## RuPd4PtSi3 (Amm2)
MACE-MPA-0 (machine-learned potential) results
lowest optical phonon at the zone centre (negative if imaginary): 52.30 cm⁻¹

## C<sub>16</sub>H<sub>14</sub>IN<sub>3</sub>O<sub>2</sub> (No. 1)
HSE06+D3(BJ) results
theoretical smallest direct gap: 4.014 eV

## CdZnGeSe<sub>4</sub> (No. 82), -4.5% (001) biaxial strain
GGA-PBEsol results
mean electron effective mass: 0.11 electron masses

## TaNb<sub>2</sub>Ru<sub>8</sub>Co (No. 8), -0.5% (001) biaxial strain
MACE-MPA-0 (machine-learned potential) results
volume: 14.6 Å³ per atom

## Fe<sub>2</sub>P<sub>2</sub>O<sub>7</sub> (No. 12), under uniaxial strain of +0.5% in the [010] direction
MACE-MPA-0 (machine-learned potential) results
remark: doubtful: it relaxed to a cell whose proportions differ from the given one's by over 8%
energy relative to the unstrained cell: 0.084 meV/atom
uniaxial stress, positive in tension: 0.489 GPa

## HfTaSnS6 (Cm)
HSE results
remark: doubtful: it includes the strain energy of another functional's geometry
formation energy: -1.05 eV per atom

## Sr<sub>2</sub>Sc<sub>2</sub>O<sub>5</sub> (No. 12)
r2SCAN+rVV10 results
remark: doubtful: it includes the strain energy of another functional's geometry
formation energy: -3.49 eV per atom

## ordered Hf<sub>2</sub>Te<sub>0.5</sub>S<sub>0.5</sub> (No. 38)
r²SCAN results
volume: 21.5 Å³ per atom

## CoPt<sub>4</sub>Ni<sub>3</sub>Si<sub>4</sub> (No. 6), -3% (001) biaxial strain
SevenNet-0 (machine-learned potential) results
volume: 12.8 Å³ per atom

## FeNi<sub>3</sub> (No. 139)
HSE results
net magnetic moment: 1.38 μB per atom
expt.: FeNi3 (Cu3Au type, Pm-3m): saturation moment per atom 1.2 μB (ordered, approximate)

## Ga<sub>2</sub>Al<sub>3</sub>PAs<sub>4</sub> (No. 44)
evGW0@PBEsol results
theoretical smallest direct gap: 2.037 eV

## TiRhCoCu (No. 47)
DFT-LDA results
orbital moment of the most magnetic element: 0.060 μB